| crystal | system | method | remark | d(Cl–H) at the TS (bond formed) [Å] | transition-state interatomic distance of the Ge–H bond broken in the reaction [Å] | transition-state interatomic distance of the Ge–Cl bond broken in the reaction [Å] | lower bound on the magnitude of the imaginary frequency at the transition state [cm⁻¹] |
|---|---|---|---|---|---|---|---|
| otherwise clean Ge(001) 2×1 surface with one substitutional Ga atom dimerised with the first atom | reaction Cl* + H* → HCl(g) (recombinative desorption) at neighbouring atoms of two dimers in one row (Ge-Cl and Ge-H), surface supercell of 2.56 nm² | r²SCAN+rVV10 | the saddle may be that of another motion | 1.30 | 2.72 | 3.69 | 44 |